Calculated properties

[PBEsol] RbBaI3 (Pnma): ρ = 4.433 g/cc, mean NN distance = 3.458 Å, cell parameter a = 9.088 Å, b = 5.136 Å, unit-cell parameter c = 19.37 Å, mean interatomic distance between rubidium and its 8 nearest neighbouring atoms = 3.778 Å
[PBEsol] Ti2Ni2GeSi (Pmn21), (100) surface, 3.7 Å film: mean NN distance = 2.361 Å, slab thickness between the outermost nuclei = 2.374 Å, minimum nearest-neighbour distance = 2.241 Å
[HSE06] MgZnO2 (P3m1): computed largest energy gap near the Fermi level = 3.538 eV, computed electronic gap between occupied and empty levels = 3.538 eV; vs measured: Mg0.5Zn0.5O (alloy): band gap 4.5 eV (film)
[PBE] PdNiGe2 (Pmm2): mean density of states in a window of roughly ±0.2 eV centred on E_F = 0.309 states/eV per atom, ⟨v_F⟩ = 6.078 10⁵ m/s, modulus of rigidity (Hill average) = 36.45 GPa, VRH Young's modulus = 99.67 GPa, ν_VRH = 0.367, polycrystalline longitudinal sound velocity = 4.473 km/s
[LDA] cubic diamond (C): polycrystalline longitudinal sound velocity = 18.15 km/s, polycrystalline transverse sound velocity = 12.25 km/s, θ_D from elastic constants = 2250 K; vs measured: longitudinal speed of sound 18.3 km/s (diamond, average longitudinal velocity), transverse speed of sound 12300 m/s (diamond), Debye temperature 1860 K (diamond, 3-layer polytype, calorimetric, fitted where Cm = half of 3R)
[PBEsol] MoTi3CN3 (Amm2), Bi at the Mo position (Bi_Mo), substitution level 1/4: mean density of states in a window of roughly ±0.4 eV centred on E_F = 0.344 states/eV per atom
[WC] rock salt BiLu (Fm-3m), (001) facet, 15.3 Å slab (remark: doubtful: it includes the strain energy of another functional's geometry): surface energy per unit area = 0.65 J m-2
[PBE+D3(BJ)] MoSeTe (R3m), freestanding sheet, 4 ML (remark: doubtful): work function φ = 5.31 eV
[PBEsol] BN, C at the N position (C_N) in a sheet, substitution level 1/16: total spin magnetic moment of the cell = 1 μ_B, maximum spin magnetic moment on a single atom = 0.213 μ_B
[PBEsol] orthorhombic NiGe, (100) facet, 5.3 Å slab: surface energy per unit area = 1.89 J m-2
[GFN1-xTB (tight binding)] Ge7Sn2Si (Imm2): K_0 = 70 GPa
[PBE] Nb4ZrHf3N8 (P-6m2) (remark: doubtful: it includes the strain energy of another functional's geometry): mixing enthalpy with respect to P-6m2 HfNbN2 and P-6m2 ZrNbN2 = 0.385 meV/atom
[HSE06@PBE] NbSeSBr2 (C2/m), freestanding sheet, 2 ML: computed energy band gap = 1.91 eV
[PET-MAD-S 1.6 (machine-learned potential)] TaTiC2 (R-3m), F at the C position (F_C), substitution level 1/14: substitutional energy = -2.47 eV
[PBEsol] TiHfSi4 (Amm2), Ga at the Si position (Ga_Si) (site 3 of 4), 5% Ga-doped: mean density of states in a window of roughly ±0.4 eV centred on E_F = 0.251 states/eV per atom
[RPBE] Sn2CuPd (Pnnm), (010) facet, 10.6 Å slab (remark: doubtful: it includes the strain energy of another functional's geometry): surface energy per unit area = 0.71 J m-2